ωB97M-V/C-PCM//B3LYP-D4 run on Si–Ge bond oxidation in Si(OH)3-Ge(GeH3)3 (SiGe cluster model) by aqueous H2O2, 3 further explicit waters, etchant at 1 mol/L, multistep oxidation (remark: this method missed its lab check; the change with temperature is unreliable; ωB97M-V's barriers for Ge and SiGe are far above those from measured etch rates) finished: log10(k_Eyring/s⁻¹) per bond at 80 °C with 1 mol/L etchant = -1.6
PBE0-D3(BJ)/SMD//B3LYP-D4 run on oxidation by aqueous H2O2 of the Si–Si bond in silicon modeled as a SiH(SiH3)2–SiH3 cluster, 4 further explicit waters, etchant at 1 mol/L, multistep oxidation (remark: this method missed its lab check; the change with temperature is unreliable) finished: log10(k_Eyring/s⁻¹) per bond at 80 °C with 1 mol/L etchant = -6.5
ωB97M-V/C-PCM//B3LYP-D4 run on aqueous cleavage of the Si-P bond of Si(OH)3-PH2 (a cluster model of phosphorus-doped silicon) by HF, 3 further explicit waters, etchant at 1 mol/L, associative path (remark: this method missed its lab check; the change with temperature is unreliable) finished: log10(k_Eyring/s⁻¹) per bond at 80 °C with 1 mol/L etchant = 0.8
r²SCAN-D4/SMD//B3LYP-D4 run on Si-O bond breaking by aqueous NH4⁺ HF2⁻ etchant in the Si(CH3)2(OH)-OSi(OH)3 cluster model of low-k carbon-doped oxide, 3 further explicit waters, etchant at 1 mol/L, its parts already together, associative path (remark: this method missed its lab check; the change with temperature is unreliable) finished: common logarithm of the transition-state theory (TST) rate per bond per second with 1 molar pre-associated etchant at 80 °C = 1.8
PBE0-D3(BJ)/SMD//B3LYP-D4 run on silicon cluster Si(SiH3)F2-H: Si-H cleavage by acid hydrolysis with aqueous H3O⁺, 3 further explicit waters, etchant at 1 mol/L, associative path (remark: this method missed its lab check; the change with temperature is unreliable; probably too high, as the hydronium must stay beside the bond) finished: log10(k_Eyring/s⁻¹) per bond at 80 °C with 1 mol/L etchant = -2.2, log10(k_Eyring/s⁻¹) per bond at 160 °C with 1 mol/L etchant = -1.3
PBE0-D3(BJ)/SMD//B3LYP-D4 run on Ga–P bond oxidation in GaCl2(H2O)-PH2 (GaP cluster model) by aqueous H2O2, 3 further explicit waters, etchant at 1 mol/L, multistep oxidation (remark: this method missed its lab check; B3LYP-D4 and ωB97M-V disagree, so the saddle may be misplaced; the metal has fewer neighbors than in many solids, so may react far more easily than its film; the metal may hold too few waters; ωB97M-V's barriers on metals are below measured ones) finished: log10(k_Eyring/s⁻¹) per bond at 25 °C with 1 mol/L etchant = -1.5
PBE0-D3(BJ)/SMD//B3LYP-D4 run on aqueous HF attack on the Si-H bond of Si(SiH3)(OH)2-H, a cluster model of silicon, in the presence of H3O⁺, 3 further explicit waters, etchant at 1 mol/L, its parts already together, associative path (remark: this method missed its lab check; the change with temperature is unreliable) finished: common logarithm of the transition-state theory (TST) rate per bond per second with 1 molar pre-associated etchant at 80 °C = 2.2
PBE0-D3(BJ)/SMD//B3LYP-D4 run on aqueous hydrolysis of the B-N bond in the boron nitride cluster model B(OH)2-NHBH2, 3 further explicit waters, in pure water, associative path (remark: this method missed its lab check; the change with temperature is unreliable; a lower path may exist) finished: log10 of the Eyring rate constant per bond (s⁻¹) in pure water at 80 °C = -2.3, log10 of the Eyring rate constant per bond (s⁻¹) in pure water at 160 °C = -0.9
PBE0-D3(BJ)/SMD//B3LYP-D4 run on aqueous InCl2(H2O)-OIn(OH)2(H2O) + HF2⁻ reaction (In–O cleavage, In2O3 cluster model), 3 further explicit waters, etchant at 1 mol/L, a path on which the metal first binds the new group (remark: this method missed its lab check; the change with temperature is unreliable; the metal has fewer neighbors than in many solids, so may react far more easily than its film; the metal may hold too few waters; ωB97M-V's barriers on metals are below measured ones; forms with a further bridge, which can be much lower, were left out) finished: log10(k_Eyring/s⁻¹) per bond at 80 °C with 1 mol/L etchant = 6.4
LC-ωPBE-D3(BJ)/SMD//B3LYP-D4 run on F⁻-induced Si–O bond scission in Si(CH3)(OH)2–OSiH3 (low-k SiCOH cluster model) in aqueous solution, 6 further explicit waters, etchant at 1 mol/L, associative path (remark: this method missed its lab check; the change with temperature is unreliable) finished: log10(k_Eyring/s⁻¹) per bond at 80 °C with 1 mol/L etchant = 1.5
PBE0-D3(BJ)/SMD//B3LYP-D4 run on the aqueous cleavage of the Ge-Ge bond of GeH2(GeH3)-GeH3 (a cluster model of germanium) by F⁻, 1 further explicit water, etchant at 1 mol/L, direct path with no adduct (remark: this method missed its lab check; the change with temperature is unreliable; with so few waters the barrier may be far off; ωB97M-V's barriers for Ge and SiGe are far above those from measured etch rates) finished: log10(k_Eyring/s⁻¹) per bond at 80 °C with 1 mol/L etchant = -7.0
PBE0-D3(BJ)/SMD//B3LYP-D4 run on HF attack on a SiF3-N(CH3)SiH3 cluster representing SiCN with Si–N bond rupture in aqueous medium, 3 further explicit waters, etchant at 1 mol/L, associative path (remark: this method missed its lab check; the change with temperature is unreliable; ωB97M-V's Si-N barriers are far below those from measured etch rates) finished: log10(k_Eyring/s⁻¹) per bond at 80 °C with 1 mol/L etchant = 5.8
r²SCAN-D4/SMD//B3LYP-D4 run on Cd–Te bond oxidation in Cd(OH)(H2O)2-TeH (CdTe cluster model) by aqueous H2O2, 3 further explicit waters, etchant at 1 mol/L, multistep oxidation (remark: this method missed its lab check; the change with temperature is unreliable; B3LYP-D4 and ωB97M-V disagree, so the saddle may be misplaced; the metal has fewer neighbors than in many solids, so may react far more easily than its film; the metal may hold too few waters; ωB97M-V's barriers on metals are below measured ones) finished: log10(k_Eyring/s⁻¹) per bond at 80 °C with 1 mol/L etchant = 5.7
ωB97M-V/C-PCM//B3LYP-D4 run on Si–C bond cleavage in Si(OH)3-CH2Si(OH)3 (SiC or SiCO cluster model) via acid hydrolysis with H3O⁺ in water, 3 further explicit waters, etchant at 1 mol/L, dissociative path (remark: this method missed its lab check; the change with temperature is unreliable; probably too high, as the hydronium must stay beside the bond) finished: log10(k_Eyring/s⁻¹) per bond at 80 °C with 1 mol/L etchant = -13.5, log10(k_Eyring/s⁻¹) per bond at 160 °C with 1 mol/L etchant = -10.6
ωB97M-V/C-PCM//B3LYP-D4 run on the aqueous cleavage of the Ti-O bond of Ti(OH)3-OTi(OH)3 (a cluster model of TiO2) by HF2⁻, 2 further explicit waters, etchant at 1 mol/L, a path on which the metal first binds the new group (remark: this method missed its lab check; the change with temperature is unreliable; the metal has fewer neighbors than in many solids, so may react far more easily than its film; the metal may hold too few waters; ωB97M-V's barriers on metals are below measured ones; forms with a further bridge, which can be much lower, were left out) finished: log10(k_Eyring/s⁻¹) per bond at 80 °C with 1 mol/L etchant = 6.1
ωB97M-V/C-PCM//B3LYP-D4 run on hydrolytic cleavage of the silicon–oxygen bond of the SiO2 model compound Si(OSiH3)3-OH facilitated by aqueous H2SO4, 3 further explicit waters, etchant at 1 mol/L, its parts already together, associative path (remark: this method missed its lab check; the change with temperature is unreliable) finished: common logarithm of the transition-state theory (TST) rate per bond per second with 1 molar pre-associated etchant at 80 °C = 1.0, common logarithm of the transition-state theory (TST) rate per bond per second with 1 molar pre-associated etchant at 160 °C = 1.5